Calculations on Mn on a Cu site at the Σ5 (310)[001] symmetric tilt grain boundary of θ-phase CuAl2 (site of lowest segregation energy, one solute atom per 0.91 nm²) with r2SCAN yield a shortest Mn-Cu distance from the solute of 2.35 Å, a shortest Mn-Al distance from the solute of 2.42 Å, a Bader charge of the Mn solute of -1.79 e, a Hirshfeld magnetic moment of the Mn solute of 2.73 μB and a Voronoi volume of the Mn solute of 12.3 Å³.
With r2SCAN, we obtain for Mn impurity at the Σ7 (321)[-111] symmetric tilt grain boundary of face-centered cubic Cu (site of lowest segregation energy, one solute atom per 0.96 nm²) a shortest Mn-Cu distance from the solute of 2.52 Å, a Bader charge of the Mn solute of 0.79 e, a Hirshfeld magnetic moment of the Mn solute of 4.10 μB and a Voronoi volume of the Mn solute of 13.9 Å³.
Calculations on Mn at the Cu/TiN coincidence phase boundary with (111) planes facing each other and Ti-terminated TiN (most stable site, solute coverage 1 atom per 0.66 nm², 4:3 coincidence cell, 30° rotation, TiN strained -2.4% and -2.4%) with r2SCAN (remark: an idealized interface, with no sites tried inside the TiN) yield a shortest Mn-Cu distance from the solute of 2.53 Å, a Bader charge of the Mn solute of 0.69 e, a Hirshfeld magnetic moment of the Mn solute of 3.84 μB and a Voronoi volume of the Mn solute of 11.9 Å³.